Computed values

At the optB88-vdW//rev-vdW-DF2 level, the elementary step *SiO → *O + *Si on Ru(10-11) (remark: not checked against measurements) shows a ΔE_rxn (species adsorbed separately) of -0.54 eV.

At the RPBE//rev-vdW-DF2 level, the reaction CH2CH* → CH2* + CH* on Mo(111) (remark: not checked against measurements) shows a ΔE_rxn (species adsorbed separately) of -0.10 eV.